{"formula": "MgSc2Se (magnesium scandium selenide)", "sg": "R-3m", "case": "(11-20) surface, 3.6 Å slab", "xc": "DFT-LDA", "work function [eV]": 3.7}